First-principles data

We ran r2SCAN meta-GGA on tetragonal TlRa2BiO6 [No. 87] and found that its absolute value of the nuclear quadrupole coupling constant of bismuth is 62.6 MHz and its highest-frequency Bi NQR line is 10.4 MHz.